Al3Y in P63/mmc, no. 194, 0.2 at% Y above stoichiometry | PBEsol + transition-state theory with r2SCAN vibrations (remark: the same calculation in r2SCAN missed its lab check on diffusion in compounds; a lower path may exist) | Ea of the formula-unit net-transport diffusivity (not tracer) at 300 °C, ⊥ c 2.82 eV | base-10 logarithm of the in-plane (basal) formula-unit diffusion coefficient for net, non-tracer transport, in cm²/s, at 100 °C -39.3 | base-10 logarithm of the in-plane (basal) formula-unit diffusion coefficient for net, non-tracer transport, in cm²/s, at 300 °C -26.0 | base-10 logarithm of the in-plane (basal) formula-unit diffusion coefficient for net, non-tracer transport, in cm²/s, at 400 °C -22.3
isolated Na atom dissolved interstitially in a-C:H (H atomic fraction 36%), q = +1, mean over supercells | r2SCAN (remark: not checked against measurements; the glass is a bond-switching model) | activation barrier for moving 10 Å from the ground-state site 0.85 eV
decomposition of surface-bound SiH4 to surface-bound SiH3 and H on Mo(110) with 6.2 coadsorbed Br atoms per nm², lateral cell area: 1.12 nm² | rev-vdW-DF2 | TS Si···H distance (bond cleavage) 2.03 Å | TS imaginary mode frequency with a frozen slab (absolute value) 385 1/cm | transition-state net Bader charge of the adsorbate -0.62 e | ZPE correction to the forward barrier -0.05 eV
Sc3MgRu2 in P4/mmm, no. 123 | r2SCAN (remark: not checked against measurements) | electron-phonon coupling constant λ 0.238 | electron–phonon transport coupling parameter λtr for current along a 0.231 | c-axis transport electron–phonon coupling constant 0.231 | logarithmic mean phonon energy, ω_log 18.4 meV
bare (0001) surface of α-Al2O3, C atom (bonded to 2 H, C and Al; C-C 1.54 Å, C-Al 2.00 Å) of intact adsorbed AlEt3, θ = 0.73 nm⁻² | PBEsol ΔSCF on r2SCAN+rVV10 geometries (remark: its lab check passed, but had no case like this; at best metastable, as a reacted form is lower) | C 1s core-level binding energy (CLBE, from the surface's pre-adsorption vacuum level, aligned to one measured peak) 288.36 eV
wurtzite Al0.75Sc0.25N with Hf on 6.25% of the cation sites and compensating vacancies on 2.08% of the cation sites, stress-free, one quasi-random Al32Sc12Hf3N48 cell, uniform polarization reversal through the layered hexagonal structure | r2SCAN (remark: not checked against measurements) | barrier height for polarization switching 93.2 meV per formula unit | energy difference between the reversed and initial states at fixed dopant positions 9.0 meV per formula unit | Ps = ΔP/2 along the c axis 102.7 μC cm⁻²
Cu2O(100) with 5.6 bridging OH per nm² (a model of copper's native oxide), reaction OH* + Hacac → acac* + H2O (Hacac = acetylacetone (enol)), 1.43 nm² cell | r2SCAN+rVV10 | r(Cu–O) for the bond formed, product structure 1.91 Å
LiLaBi2 in P4/nmm, r2SCAN structure | HSE06 (remark: without dispersion, so weakly bound layers or chains may lie too far apart) | Fermi velocity averaged over the Fermi surface 10.6 ×10⁵ m/s
hydroxylated m-ZrO2(-111) with 4.5 × 10¹⁴ bridging OH/cm², reaction O-H* + Ru(EtCp)2 → O-Ru(EtCp)* + EtCpH (Ru(EtCp)2 = bis(ethylcyclopentadienyl)ruthenium) at a full inhibitor layer of 3-hexyne (bound by hexyne + H* → C6H11*; 3.0 per nm²), less one molecule per cell,, 1.33 nm² supercell, gas pressure 10 Pa | transition-state theory on r2SCAN+rVV10 (remark: not checked against measurements; the reference layer relaxed to a lower form; with estimated vibrations) | log10 of the net rate per site in s⁻¹ at 150 °C, for this reaction in the absence of competing ones -22.6 | log10 of the net rate per site in s⁻¹ at 250 °C, for this reaction in the absence of competing ones -17.3 | log10 of the net rate per site in s⁻¹ at 350 °C, for this reaction in the absence of competing ones -13.8
free-standing Hf0.5Zr0.5O2 slab (parent phase: monoclinic P21/c, orientation: (-111), cation layers: 8), Hf and Zr ordered on alternating planes, unpassivated | r2SCAN+rVV10 (remark: not checked against measurements) | interlayer separation Δz between cation planes 1 and 2 (plane 1 on the higher-vacuum-level side) 3.159 Å | interlayer separation Δz between cation planes 2 and 3 (plane 1 on the higher-vacuum-level side) 3.149 Å | interlayer separation Δz between cation planes 3 and 4 (plane 1 on the higher-vacuum-level side) 3.149 Å | interlayer separation Δz between cation planes 4 and 5 (plane 1 on the higher-vacuum-level side) 3.149 Å | interlayer separation Δz between cation planes 5 and 6 (plane 1 on the higher-vacuum-level side) 3.150 Å | interlayer separation Δz between cation planes 6 and 7 (plane 1 on the higher-vacuum-level side) 3.151 Å
reaction Al(CH3CH(CH2)CH3)* → Al* + CH3CH(CH2)CH3* on Al-terminated θ-CuAl2(001) | rev-vdW-DF2 (remark: this method missed its lab check; the saddle has no imaginary mode on a rigid slab) | activation energy from the adsorbed reactant 0.36 eV
bare ruthenium(0001), reaction SiH3(nBu) → SiH2(nBu)* + H* (SiH3(nBu) = butylsilane), slab cell with a surface area of 1.01 nm² | RPBE//r2SCAN+rVV10 (remark: not checked against measurements; other bonds change too) | ΔE_rxn (separated reactants → adsorbed products) -2.18 eV
methylated amorphous SiO2 (a model of SiOCH), with 2.8 Si-CH3 and 1.4 OH per nm², reaction O-[C3H9Si]* + Ta(NtBu)(NMe2)3 → O-Ta(NtBu)(NMe2)2* + [C3H9Si]NMe2 (Ta(NtBu)(NMe2)3 = (tert-butylimido)tris(dimethylamido)tantalum) at a full inhibitor layer of (dimethylamino)trimethylsilane (bound by SiMe3(NMe2) + H* → SiC3H9* + C2H7N; 0.7 per nm²), 1.45 nm² cell | r2SCAN+rVV10 (remark: not checked against measurements; one patch of a glass that a learned potential made; the slab may have a lower form) | ΔE_rxn (separated reactants → adsorbed products) -0.46 eV | E(separated products) − E(separated reactants) -0.34 eV
the reactant complex of the gas-phase insertion Si2H6 + SiH2 → Si3H8, singlet | ωB97X-D3(BJ) | entropy relative to the separated reactants at 298 K and 1 bar -129.5 J/(mol K) | net Hirshfeld charge on the first reactant moiety 0.10 e
Al(N(CH3)2)Cl2 adsorbed on Al/Rh-terminated RhAl(110) | detailed balance with unit sticking on rev-vdW-DF2 (remark: this method missed its lab check on binding energies) | log10 k_des (s⁻¹) at 200 °C -6.2 | log10 k_des (s⁻¹) at 300 °C -2.0 | log10 k_des (s⁻¹) at 400 °C 0.9
CF2 adsorbed on Cu(111) | r2SCAN+rVV10//rev-vdW-DF2 (remark: the same calculation in rev-vdW-DF2 missed its lab check) | formation energy relative to HF(g), CH4(g) and H2(g) 3.23 eV
tetragonal (P42/nmc) phase of ZrO2 doped with Mg on 3.12% of cation sites, with 1.56% of the O sites vacant for charge compensation, on a (111) polar-phase template at -2% epitaxial strain, in its own energetically favored orientation, one Zr31MgO63 quasirandom configuration | r2SCAN+rVV10 | crystal volume per cation-sublattice site 33.28 Å3 | σ∥ (mean in-plane stress, tensile positive) -2.5 GPa
hydroxylated monoclinic HfO2(-111), with 2.3 terminal OH and 2.3 bridging OH per nm², intact adsorbed pyridine, coverage 0.76 per nm² | r2SCAN on r2SCAN+rVV10 geometries | adsorbate-induced vacuum level shift relative to the adsorbate-free surface -0.95 eV
low-density amorphous InGaZnO4 (4.75 g/cm³), O atom (bonded to 2 In and 2 Zn; 3.28 Å from the defect) at interstitial H (charge +1; as a hydroxyl; nearest metals Zn at 2.4 Å, In at 2.5 Å, Zn at 2.8 Å, Zn at 2.9 Å and Ga at 3.2 Å) | LAK on r2SCAN geometries (remark: such values missed their lab check; a learned potential made the glass; includes a lasting rearrangement of the glass) | ¹⁷O NMR quadrupolar coupling parameter C_Q 1.83 MHz
β-ZrF4(-111) slab, reaction Zr* + 4 F* + 3 SiBr4(g) → Zr vacancy + ZrFBr3(g) + 3 SiFBr3(g) at a top Zr atom (originally bonded to 6 F), A = 1.80 nm² per surface cell | ωB97M-V//r2SCAN+rVV10 (remark: r2SCAN+rVV10 missed its lab check on which materials etch) | net reaction energy per atom removed 1.78 eV
Pca2₁ HfO2 with 3.12% Ba on cation sites, compensated by vacancies on 1.56% of O sites, (111)-oriented film at +1% biaxial strain, single Hf31BaO63 special quasirandom structure | r2SCAN+rVV10 | theoretical density 10.254 g/cm^3 | effective polar phonon frequency 295 1/cm
thermal ALD of RuSi on Ru/Si-terminated CsCl-type RuSi(110) from Ru(dmbd)(CO)3, then SiH2Cl2, doses: 10 Pa for 2 s then 100 Pa for 10 s, with 5 s purges, dmbd: 2,3-dimethylbutadiene | a mean-field microkinetic model on r2SCAN+rVV10//rev-vdW-DF2 (worse than guessing on published processes) (remark: this model missed its lab check; growth from the precursor alone may be false; the model has no sink for the precursor's carbon, so any that stays limits growth; some by-products' volatility is assumed; no growth of RuSi, with solid C favoured; that may be false, as this functional puts deposition too far uphill; not yet steady) | net Ru growth per cycle at 100 °C 0.00 atoms/nm² | net Si growth per cycle at 100 °C 0.0055 atoms/nm²
RuO2 in P42/mnm, no. 136, interstitial H (H_i) diffusion | r2SCAN+rVV10 on rescaled r2SCAN geometries (remark: not checked against measurements; run without spin, though r2SCAN would give the crystal moments) | migration barrier for 3D diffusion without ZPE correction 1.30 eV | ZPE-corrected 3D migration barrier (ZPE from r2SCAN) 1.24 eV
CrO + Br channel of gas-phase CrOBr dissociation | CCSD(T)//ωB97X-D3(BJ) (remark: not checked against measurements; some of this molecule's thresholds have a large triples correction) | D_0 3.86 eV